Computed values

Q: What does r2SCAN meta-GGA give for IrP3O9 (space group #2) (T/K = 300)?
A: The cubic anharmonic force as a percentage of the harmonic force at classical thermal displacements is 13, the 100 × τ_4ph⁻¹/τ_total⁻¹ for heat-carrying modes is 29 and the wave-like tunneling share of κL in percent is 5.

Q: What does r2SCAN+U give for NiSiO3 (space group C2/c) (at 300 K)?
A: The cubic anharmonic force as a percentage of the harmonic force at classical thermal displacements is 14, the 100 × τ_4ph⁻¹/τ_total⁻¹ for heat-carrying modes is 12 and the wave-like tunneling share of κL in percent is 9.

Q: What does r2SCAN meta-GGA give for MgZnPtO4 (space group #74) (T/K = 300)?
A: The cubic anharmonic force as a percentage of the harmonic force at classical thermal displacements is 15, the 100 × τ_4ph⁻¹/τ_total⁻¹ for heat-carrying modes is 6 and the wave-like tunneling share of κL in percent is 1.

Task: estimate the r2SCAN meta-GGA result for NbSb3O8 (space group #7) (T/K = 300).
Answer: cubic anharmonic force as a percentage of the harmonic force at classical thermal displacements 14, 100 × τ_4ph⁻¹/τ_total⁻¹ for heat-carrying modes 13 and wave-like tunneling share of κL in percent 19

Task: estimate the r2SCAN meta-GGA result for D022 TaNi3 (space group I4/mmm) (at 600 K).
Answer: cubic anharmonic force as a percentage of the harmonic force at classical thermal displacements 18, 100 × τ_4ph⁻¹/τ_total⁻¹ for heat-carrying modes 11 and wave-like tunneling share of κL in percent 2

Task: estimate the r2SCAN meta-GGA result for Ba2AlSbO6 (space group #225) (T/K = 600).
Answer: cubic anharmonic force as a percentage of the harmonic force at classical thermal displacements 20, 100 × τ_4ph⁻¹/τ_total⁻¹ for heat-carrying modes 10 and wave-like tunneling share of κL in percent 13

Q: What does r2SCAN meta-GGA give for BaP8 (space group #2) (T/K = 600)?
A: The cubic anharmonic force as a percentage of the harmonic force at classical thermal displacements is 22, the 100 × τ_4ph⁻¹/τ_total⁻¹ for heat-carrying modes is 10 and the wave-like tunneling share of κL in percent is 11.

Task: estimate the r2SCAN+U result for Na2Li3FeO4 (space group #58) (T/K = 300).
Answer: cubic anharmonic force as a percentage of the harmonic force at classical thermal displacements 21, 100 × τ_4ph⁻¹/τ_total⁻¹ for heat-carrying modes 16 and wave-like tunneling share of κL in percent 24

Task: estimate the r2SCAN meta-GGA result for Ca2MgMnSe4 (space group #10) (T/K = 300).
Answer: cubic anharmonic force as a percentage of the harmonic force at classical thermal displacements 20, 100 × τ_4ph⁻¹/τ_total⁻¹ for heat-carrying modes 17 and wave-like tunneling share of κL in percent 9

Task: estimate the r2SCAN meta-GGA result for WC-type molybdenum mononitride (T/K = 600).
Answer: cubic anharmonic force as a percentage of the harmonic force at classical thermal displacements 25, 100 × τ_4ph⁻¹/τ_total⁻¹ for heat-carrying modes 4 and wave-like tunneling share of κL in percent 3

Q: What does r2SCAN meta-GGA give for Cu2CdO4 (space group #88) (T/K = 300)?
A: The cubic anharmonic force as a percentage of the harmonic force at classical thermal displacements is 15, the 100 × τ_4ph⁻¹/τ_total⁻¹ for heat-carrying modes is 6 and the wave-like tunneling share of κL in percent is 4.

Task: estimate the r2SCAN+U result for Ni2PdO4 (space group Cmmm) (at 600 K).
Answer: cubic anharmonic force as a percentage of the harmonic force at classical thermal displacements 20, 100 × τ_4ph⁻¹/τ_total⁻¹ for heat-carrying modes 12 and wave-like tunneling share of κL in percent 4